Simulation summary

| Crystal | System | Functional | Remark | Result |
|---|---|---|---|---|
| reaction HCOOH* → HCO* + OH* on Ru(0001) precovered with 1.3 dmpd per nm² | 1.59 nm² cell, dmpd: 2,4-dimethylpentadienyl | r2SCAN+rVV10//rev-vdW-DF2 | the same calculation in rev-vdW-DF2 missed its lab check on clean surfaces' barriers | activation barrier from the adsorbed reactant 0.16 eV |
| CO2(ads) → CO(ads) + O(ads) on Mo(321) with a preadsorbed CO density of 9.0 nm⁻² | slab area 1.11 × 10⁻¹⁴ cm² per cell | rev-vdW-DF2 | this method missed its lab check on clean surfaces' barriers; the layer rearranges into a higher form than its reference, and a lower one may exist; the layer has a lower arrangement that the search missed; the barrier may be far too high, as the path may not begin at the reactant's lowest pose; the search may have missed a lower arrangement of the layer | activation barrier from the adsorbed reactant 0.69 eV |
| dissociation AlH(Me-amd)* → AlH* + Me-amd* on the Al/Ru-terminated RuAl(110) surface | Me-amd: N,N'-dimethylacetamidinate | RPBE//rev-vdW-DF2 | only an estimate, as no saddle converged | activation barrier from the adsorbed reactant 1.94 eV |
| AlH(CH3)I* → Al(CH3)I* + H* step on the (101) face of Al/Cu-terminated θ-CuAl2 | - | rev-vdW-DF2 | this method missed its lab check | activation barrier from the adsorbed reactant 0.25 eV; energy of the transition state relative to the gas-phase reactant -1.40 eV |
| Ir(chd)(ads) → Ir(ads) + chd(ads) on Ir(211) | chd: 1,3-cyclohexadiene | RPBE//rev-vdW-DF2 | the barrier may be too low, as DFT didn't follow the whole path; the barrier may be far too high, as the path may not begin at the reactant's lowest pose; the saddle is mainly another motion than the bond's breaking | activation barrier from the adsorbed reactant 0.96 eV |
| reaction Rh(C2H4)2(acac)* → Rh(C2H4)(acac)* + C2H4* on Rh(111) precovered with 15.9 Zn per nm² | 1.57 nm² cell, acac: acetylacetonate | RPBE//rev-vdW-DF2 | the reactant is unbound in this method, so this means little | activation barrier from the adsorbed reactant 1.27 eV |
| reaction Ti(N(CH3)2)4* → Ti(CH3NCH2)(N(CH3)2)3* + H* on Si-terminated C54-TiSi2(111) precovered with 8.8 Cl per nm² | slab area 1.82 × 10⁻¹⁴ cm² per cell | optB88-vdW//rev-vdW-DF2 | the same calculation in rev-vdW-DF2 missed its lab check on clean surfaces' barriers; the surface itself rearranges; an adsorbed state may be short-lived; only a state on top of the layer, and a chemisorbed one may have been missed; the layer has a lower arrangement that the search missed; the layer rearranges into a higher form than its reference, and a lower one may exist; may include a further rebuilding of the surface | activation barrier from the adsorbed reactant 1.55 eV |
| cleavage of AlH3Cl* into AlH2Cl* + H* on a D0₂₃ ZrAl3(110) slab terminated by Al | - | rev-vdW-DF2 | this method missed its lab check | activation barrier from the adsorbed reactant 0.07 eV |
| bond-breaking step SiH3CH3* → CH3* + SiH3* on Ni/Si-terminated NiSi(111) with a pre-adsorbed iPr-dad layer of 0.6 nm⁻² | 1.54 nm² cell, iPr-dad: 1,4-diisopropyl-1,4-diazabutadiene | optB88-vdW//rev-vdW-DF2 | the same calculation in rev-vdW-DF2 missed its lab check on clean surfaces' barriers; an adsorbed state may be short-lived; a lower path, on which other bonds change too, may exist | activation barrier from the adsorbed reactant 1.77 eV |
| *Mo(NH3)(PF3)2 → *Mo(PF3)2 + *NH3 on β-Mo2N(001) (Mo/N-terminated) | - | RPBE//rev-vdW-DF2 | - | activation barrier from the adsorbed reactant 0.45 eV |
| elementary step Pt(CO)2* + * → Pt(CO)* + CO* on Pt(111) | - | rev-vdW-DF2 | this method missed its lab check | activation barrier from the adsorbed reactant 0.16 eV |
| MoF6* → MoF5* + F* on Si-terminated Mo3Si(110) with 8.9 Si/nm² preadsorbed | slab area 1.35 × 10⁻¹⁴ cm² per cell | optB88-vdW//rev-vdW-DF2 | the same calculation in rev-vdW-DF2 missed its lab check on clean surfaces' barriers; further bonds break past the saddle | activation barrier from the adsorbed reactant 0.30 eV; energy of the transition state relative to the gas-phase reactant -1.63 eV; energy of the transition state less that on the clean surface, both relative to the gas -0.07 eV |